According to r2SCAN, HfTi₄Mn in C2/m, no. 12 has a shortest Hf–neighbor distance in the first coordination shell of 2.758 angstrom and a longest Hf–neighbour distance in the first coordination sphere of 3.128 angstrom.
At the r2SCAN level, MgZnHfTiN₄ in P2/m, no. 10 shows a shortest Hf–neighbor distance in the first coordination shell of 2.172 angstrom and a longest Hf–neighbour distance in the first coordination sphere of 2.173 angstrom.